DFT results

Formula; Symmetry; System; Method; Remark; Result
BaRuO4; P21/c; F substituting for O (site 4 of 4), 1 in 16; HSE06; -; "theoretical widest gap near the Fermi level 2.195 eV; theoretical gap between filled and empty levels 2.195 eV; net spin moment of the cell 7 μB; largest spin moment on one atom 0.943 μB"
Mg3In2O6; R3m; Pb dopant on an In site (5-fold site), substitution level 1/6; PBEsol; doubtful: this method may have relaxed the cell to another structure than the given one; theoretical widest gap near the Fermi level 0.900 eV